Computed values

Zr3Ni2RhZn3 in No. 189 by r2SCAN meta-GGA => compression modulus 146 GPa
Ca6Tc2N6H in No. 148 by r2SCAN meta-GGA => average Ca Bader charge 1.44 e, average Tc Bader charge 1.03 e, average N Bader charge -1.65 e, average H Bader charge -0.80 e